DFT results

compound & system & method & remark & result \\
\hline
oxygen vacancy near the a-Al2O3/a-SiO2 interface & 1.4 Å deep in a-SiO2 from interface 2, bonded to 1 Al and 1 Si, for EF at the valence band edge of a-Al2O3 and O2 molecules as the reservoir & HSE06 & one site in one model; not checked against measurements & formation energy (q = +2) -0.74 eV \\
decomposition SiF3I* → SiF3* + I* over Ni-terminated δ-Ni2Si(100), indexed with b < a < c & - & harmonic transition-state theory on rev-vdW-DF2 & this method missed its lab check on barriers; DFT didn't follow the whole path & log10 of the forward rate coefficient in s⁻¹ at 200 °C 9.1; log10 of the forward rate coefficient in s⁻¹ at 300 °C 9.7; log10 of the forward rate coefficient in s⁻¹ at 400 °C 10.0; log10 of the reverse reaction rate per site in s⁻¹ at unit coverages and 300 °C -3.6; common logarithm of the reaction probability per molecule striking the surface from the gas at 300 °C -0.4 \\
diffusion of the N vacancy along the (10-12) twin boundary in WC-type TaN & - & r2SCAN & not checked against measurements & segregation energy referenced to the identical defect in bulk TaN (negative values favor segregation) -1.92 eV \\
gaseous SF2 & name: sulfur difluoride & ωB97M-V without VV10//ωB97X-D3(BJ) & not checked against measurements & average static electronic dipole polarizability 3.56 Å³ \\